Simulation summary

| formula | space group | theory | maximum zone-centre phonon frequency ω_max of the modelled cell [cm-1] | ΔH_mix relative to Ca2SnO4 (Pbam) and Sr2SnO4 (Pbam) [meV per atom] |
|---|---|---|---|---|
| SrCa3Sn2O8 | Pm | r2SCAN meta-GGA | 616.9 | 6.891 |